Computed values

We ran MACE-MPA-0 (machine-learned potential) on C3 Hf4 N3 Zr2 in C2/m, No. 12 and found that its mean atomic volume is 12.3 Å3/atom.

We ran PBEsol on vanadium substituting for W (site 1 of 2) in ordered W0.25Mo0.75N in Cm, No. 8 (on 1 of 4 sublattice sites) and found that its substitutional energy is -1.61 eV.

When the point defect W_Ti in rock-salt titanium(IV) carbide (on 1 of 16 sublattice sites) is calculated with PBEsol, the cell length a is 4.294 Å, the average of the 6 shortest interatomic distances from the doping site is 2.140 Å and the relative change in volume per atom is 0.039 %.

When the C3 Hf2 Ti1(001) surface in Immm, No. 71 (9.6 Å slab) is calculated with r2SCAN, the electron work function is 3.25 eV.

When the F6 Ge1 K1 Na1(110) surface in F-43m, No. 216 (11.7 Å slab) is calculated with PBE, the surface formation energy is 0.29 J/m^2.

We ran PBEsol+D3(BJ) on the Br1 Ca1 P1 Sr1(110) surface in P4/mmm, No. 123 (9.2 Å slab) and found that its conduction band minimum below the vacuum level is 2.80 eV.

We ran SevenNet-l3i5 (machine-learned potential) on Ge2 Hf1 O8 Si1 in P2/m, No. 10 and found that its mean atomic volume is 10.0 Å3/atom.

We ran PBEsol on a neutral vanadium antisite on the Ti site in O4 Ti1 V1 in Cmmm, No. 65 (24 atoms/cell) and found that its avg. 1NN radial relaxation around the defect (+ outward, − inward) is -0.035 Å and its greatest distance moved by any host atom is 0.047 Å.